First-principles data

* Ti<sub>3</sub>TaC (space group Pm-3m, No. 221): LDA+U (remark: without LO-TO splitting) ω<sub>max</sub>(Γ) 640 cm^-1
* ZrSn2SiO8 (space group Cmm2): r2SCAN meta-GGA hole effective mass m<sub>h</sub>* harmonically averaged over directions 1.713 mₑ, Hill shear modulus 115.5 GPa, E<sub>Hill</sub> 296.6 GPa, Voigt-Reuss-Hill Poisson ratio ν<sub>VRH</sub> 0.284, polycrystalline longitudinal elastic wave velocity v<sub>l</sub> 7.982 km s⁻¹
* TaNi<sub>6</sub>Cd (space group P4/mmm, No. 123): MACE-MPA-0 (machine-learned potential) B<sub>0</sub> 178 GPa
* TaPd<sub>2</sub> (space group Immm, No. 71): DFT (PBEsol) ρ(300 K) 14.3 μΩ cm